{"compound": "MgScTe2", "space_group": "R-3m", "method": "r2SCAN", "volume [Å³ per atom]": 26.0}
{"compound": "(001) HP2O3 surface", "space_group": "P1", "method": "r2SCAN", "surface energy [J m-2]": 0.01}
{"compound": "RbMgSb", "space_group": "P4/nmm", "method": "r2SCAN", "bulk modulus B0 [GPa]": 23}
{"compound": "FeAl7Ta16O48", "space_group": "Cmmm", "method": "r2SCAN", "magnetization M [μB per atom]": 0.01}
{"compound": "Sc31As10S30", "space_group": "P-1", "method": "r2SCAN+rVV10", "crystallographic density Dx [g/cm^3]": 3.51, "formation energy with respect to competing phases [meV per atom]": 39, "crystal binding energy relative to isolated atoms [eV per atom]": 5.58, "DOS at the Fermi level [per eV per atom]": 0.17}
{"compound": "normal spinel magnesium gallium oxide", "method": "DD-RSH-CAM with spin-orbit coupling", "theoretical DD-RSH-CAM minimum direct gap minus fundamental gap [eV]": 0.00}
{"compound": "NaZr6Al6C9Sb2", "space_group": "P-3m1", "method": "r2SCAN+rVV10", "ΔHf [eV per atom]": -0.65}
{"compound": "(0001) TaNb2AuC2S surface", "space_group": "R3m", "method": "r2SCAN", "remark": "on the Au side of (0001), next to Au", "r2SCAN H2O(g) dissociative chemisorption barrier [eV]": 1.42, "Ea(H2O* dissociation, r2SCAN) [eV]": 1.68, "energy of the H2O dissociation transition state with the r2SCAN functional [eV]": 1.42, "DFT-r2SCAN energy of side-by-side H2O dissociation products [eV]": 0.95}
{"compound": "Bi12BO20", "space_group": "I23", "method": "r2SCAN", "ΔHf [eV per atom]": -1.34}
{"compound": "Ca3TeSeS", "space_group": "Imm2", "method": "HSEsol", "volume [Å³ per atom]": 26.4}
{"compound": "B2 PdIn", "method": "LDA", "bulk modulus B0 [GPa]": 152}
{"compound": "Sr3Sc2Si3O12", "space_group": "Ia-3d", "method": "HSE06", "theoretical smallest direct band-gap energy Eg,dir [eV]": 5.52, "crystallographic density Dx [g/cm^3]": 4.23, "formation energy with respect to competing phases [meV per atom]": 18}
{"compound": "SrAs", "space_group": "Immm", "method": "HSE06", "theoretical smallest direct band-gap energy Eg,dir [eV]": 1.20, "theoretical band gap with SOC [eV]": 0.40}
{"compound": "Bi4Te3Se3", "space_group": "R3m", "method": "HSE06+D3", "volume [Å³ per atom]": 29.7}
{"compound": "ZrGe2O6", "space_group": "P-31m", "method": "HSE06", "theoretical smallest direct band-gap energy Eg,dir [eV]": 5.50, "theoretical band gap with SOC [eV]": 5.32}
{"compound": "Sr2SbAs3O12", "space_group": "P-31m", "method": "r2SCAN+U, scaled to measurement", "photoluminescence (PL) emission energy of divalent manganese from r2SCAN with a Hubbard U correction [eV]": 2.58}